First-principles data

LaGeBi (space group Cmcm), (010) face
functional: DFT-r2SCAN
surface energy: 0.7 J/m2

Zn₄Ag₈Ca (space group I4/mmm)
functional: DFT-r2SCAN
volume: 17 Å³/atom

ZrSiO4 (space group I41/amd)
functional: r2SCAN+rVV10, averaged at 300 K
mean hole mass: 2.37 mₑ

Al₂GaP₃ (space group Cc)
functional: r2SCAN+rVV10
formation energy: -0.7 eV/atom